Computed values

Formula & Theory & Remark & Share of Zn atoms with coordination number 3 [%] & Share of Zn atoms with coordination number 4 [%] & Share of Zn atoms with coordination number 5 [%] & Share of Zn atoms with coordination number 6 [%] \\
\hline
amorphous In-Ga-Zn oxide (In:Ga:Zn = 1:1:4) & r2SCAN meta-GGA & a learned potential made the glass & 1 & 85 & 14 & 0 \\
amorphous In-Zn oxide (In:Zn = 1:2) & r2SCAN meta-GGA & a learned potential made the glass & 2 & 82 & 16 & 0 \\
a-SnZnO_x (Sn:Zn = 1:1) & r2SCAN meta-GGA & a learned potential made the glass; not checked against measurements & 3 & 61 & 34 & 2 \\